Q: What does DFT (r2SCAN) give for C at the Σ5 (310)[001] symmetric tilt grain boundary in fcc Ir (one solute atom per 0.94 nm²) (remark: this method missed its lab check)?
A: The minimum segregation energy over all sites, relative to an interstitial site in bulk Ir (negative if bound) is -1.92 eV.